When a neutral Co interstitial in YCoGa5 (space group P4/mmm) (28-atom cell, from the pure elements) is calculated with SevenNet-0 (machine-learned potential), the defect formation energy is 0.2 eV.
We ran r2SCAN on a neutral native Zr interstitial (Zr$_{\mathrm{i}}$) in hexagonal N$_2$WZr (space group P$\bar{6}$m2, no. 187) (32-site supercell, all Δμ = 0 relative to the elemental phases) (remark: doubtful: it includes the strain energy of another functional's geometry) and found that its defect formation energy is 5.3 eV.
We ran PBEsol on neutral interstitial H (H$_{\mathrm{i}}$) in α-cristobalite silicon(IV) oxide (O-rich case, periodic cell with 24 atoms) (remark: doubtful: it includes the strain energy of another functional's geometry) and found that its defect formation energy is 2.4 eV.
We ran r2SCAN on a neutral Mg vacancy in wurtzite MgTe (space group P63mc) (36-atom cell, Te-rich) and found that its defect formation energy is 2.4 eV.
When a neutral W vacancy (VW) in orthorhombic Mo$_2$Si$_6$W (space group C222, no. 21) (36-site supercell, all Δμ = 0 relative to the elemental phases) is calculated with PET-OMat-S (machine-learned potential), the defect formation energy is 2.4 eV.
We ran r2SCAN on a neutral O vacancy (site 4 of 4) in Ba3HfSn2O9 (space group P4/mmm) (30-atom cell, from the pure elements) and found that its defect formation energy is 4.7 eV.
We ran SevenNet-l3i5 (machine-learned potential) on a neutral Rb vacancy (VRb) in cubic perovskite rubidium magnesium trifluoride (35-site supercell, all Δμ = 0 relative to the elemental phases) and found that its defect formation energy is 5.2 eV.
When a neutral Li interstitial in Si2CGe (space group R3m) (32-atom cell, from the pure elements) is calculated with SevenNet-0 (machine-learned potential) (remark: doubtful: it relaxed to a cell whose proportions differ from the given one's by over 8%), the defect formation energy is -0.5 eV.
When a neutral H interstitial in TiP-type ZrAs (space group P63/mmc) (32-atom cell, Zr-rich) is calculated with SevenNet-l3i5 (machine-learned potential), the defect formation energy is 0.4 eV.
We ran r2SCAN on a neutral O vacancy (VO) (3-fold site) in monoclinic lithium metaborate (32-site supercell, all Δμ = 0 relative to the elemental phases) and found that its defect formation energy is 6.3 eV.
When a neutral Pt-on-Se antisite defect (PtSe) (next to 2 Pt and 1 Sn) in monoclinic PtS$_2$Se$_2$Sn (space group Pm, no. 6) (24-site supercell, all Δμ = 0 relative to the elemental phases) is calculated with r2SCAN (remark: doubtful: it includes the strain energy of another functional's geometry), the defect formation energy is 1.4 eV.
We ran r2SCAN on a neutral native O interstitial (O$_{\mathrm{i}}$) in orthorhombic lanthanum dititanate (space group Cmc2$_1$, no. 36) (44-site supercell, all Δμ = 0 relative to the elemental phases) (remark: doubtful: it includes the strain energy of another functional's geometry) and found that its defect formation energy is 1.3 eV.
When a neutral Y vacancy (VY) in hexagonal ScY (space group P$\bar{6}$m2, no. 187) ((0001) biaxial strain ε = -2.4%, 36-atom cell, Y-rich limit) is calculated with MACE-MPA-0 (machine-learned potential), the defect formation energy is 1.4 eV.
We ran MACE-MPA-0+D3(BJ) (machine-learned potential) on a neutral O vacancy (4-fold site) in ScAlO3 (space group C2/m) (30-atom cell, from the pure elements) and found that its defect formation energy is 7.1 eV.
We ran PBE on a neutral Cs vacancy in Cs2SnI6 (space group Fm-3m) (36-atom cell, from the pure elements) and found that its defect formation energy is 4.1 eV.
When a neutral As vacancy (VAs) (site 1 of 5) in trigonal As$_5$Ga$_4$In$_2$Sb (space group P3m1, no. 156) (36-site supercell, all Δμ = 0 relative to the elemental phases) is calculated with PBE (remark: doubtful: it includes the strain energy of another functional's geometry), the defect formation energy is 2.8 eV.
When a neutral Ga vacancy in Ga2AlN3 (space group Imm2) (30-atom cell, from the pure elements) is calculated with PBE (remark: doubtful: it includes the strain energy of another functional's geometry), the defect formation energy is 6.9 eV.
We ran MACE-MPA-0 (machine-learned potential) on a neutral Zr-on-Nb antisite defect (ZrNb) in hexagonal N$_4$Nb$_2$TaZr (space group P$\bar{6}$m2, no. 187) (32-site supercell, all Δμ = 0 relative to the elemental phases) and found that its defect formation energy is -1.2 eV.
When a neutral Se-on-Sb antisite defect (SeSb) in a sheet of InSbSe$_3$ (20-site supercell, all Δμ = 0 relative to the elemental phases) is calculated with LDA (remark: doubtful: it includes the strain energy of another functional's geometry), the defect formation energy is 1.1 eV.
We ran LDA on a neutral S interstitial in Zn3S2Se (space group I-4m2) (under -1.5% of biaxial strain in the (001) plane, 30-atom cell, from the pure elements) (remark: doubtful: it includes the strain energy of another functional's geometry) and found that its defect formation energy is 1.8 eV.
We ran PBE+D3(BJ) on a neutral Mo-on-W antisite defect (MoW) in hexagonal MoS$_2$Se$_2$W (space group P$\bar{6}$m2, no. 187) (24-site supercell, all Δμ = 0 relative to the elemental phases) and found that its defect formation energy is -0.4 eV.
We ran PBEsol on a neutral Mg vacancy (VMg) in trigonal Cd$_2$MgS$_4$Zn (space group P3m1, no. 156) (32-site supercell, all Δμ = 0 relative to the elemental phases) and found that its defect formation energy is 5.7 eV.
We ran r2SCAN on a neutral Ti vacancy (site 2 of 4) in Ti8Si7Ge (space group P2/m) (32-atom cell, from the pure elements) and found that its defect formation energy is 1.6 eV.
We ran PBEsol on a neutral H interstitial in ZrTiH2 (space group Pmmm) (32-atom cell, from the pure elements) and found that its defect formation energy is -0.8 eV.
We ran SevenNet-0 (machine-learned potential) on a neutral Co vacancy (VCo) in ε-cobalt monosilicide (Co-rich case, periodic cell with 32 atoms) and found that its defect formation energy is 1.3 eV.
We ran PBE on neutral interstitial H (H$_{\mathrm{i}}$) in willemite-II trisilicon tetranitride (Si-rich case, periodic cell with 28 atoms) (remark: doubtful: it includes the strain energy of another functional's geometry) and found that its defect formation energy is 3.3 eV.
We ran PET-OMat-S (machine-learned potential) on a neutral Zr-on-Hf antisite defect (ZrHf) (site 2 of 2) in tetragonal ordered Hf$_{0.75}$Zr$_{0.25}$O$_2$ (space group P$\bar{4}$m2, no. 115) (48-site supercell, all Δμ = 0 relative to the elemental phases) and found that its defect formation energy is 0.3 eV.
When a neutral Ti-on-Sr antisite defect (TiSr) in cubic strontium titanium trioxide (40-site supercell, all Δμ = 0 relative to the elemental phases) is calculated with SevenNet-l3i5 (machine-learned potential), the defect formation energy is 4.6 eV.
When a neutral Ga vacancy in zinc-blende GaAs (space group F-43m) (54-atom cell, As-rich) is calculated with PBE+D3(BJ) (remark: doubtful: it includes the strain energy of another functional's geometry), the defect formation energy is 2.4 eV.
We ran PBE+D3(BJ) on a neutral Se vacancy (VSe) (site 3 of 3) in triclinic ordered WS$_{0.5}$Se$_{1.5}$ (space group P$\bar{1}$, no. 2) (24-site supercell, all Δμ = 0 relative to the elemental phases) and found that its defect formation energy is 3.0 eV.
We ran PBE on a neutral Al vacancy in MgAl2 (space group P-3m1) (27-atom cell, Al-rich) (remark: doubtful: it includes the strain energy of another functional's geometry) and found that its defect formation energy is 0.8 eV.
We ran vdW-DF-cx on a neutral native O interstitial (O$_{\mathrm{i}}$) in orthorhombic lithium orthotitanate (space group Cmcm, no. 63) (36-site supercell, all Δμ = 0 relative to the elemental phases) (remark: doubtful: it includes the strain energy of another functional's geometry) and found that its defect formation energy is 0.7 eV.